DFT results

## Fe(SO4)F (No. 15)
r2SCAN+U results
rigidity modulus: 44.7 GPa
elastic modulus: 109 GPa
Poisson's coefficient ν: 0.22
theoretical density: 3.42 g/cc
K: 52.5 GPa
elastic anisotropy index Aᵁ: 1.9

## Nd6Si4S17 (No. 2)
DFT-r2SCAN results
rigidity modulus: 18.8 GPa
elastic modulus: 50.2 GPa
Poisson's coefficient ν: 0.34
theoretical density: 4.00 g/cc
K: 51.3 GPa
elastic anisotropy index Aᵁ: 1.3
measured: density = 4.104 g/cm³ (triclinic, calculated from X-ray cell)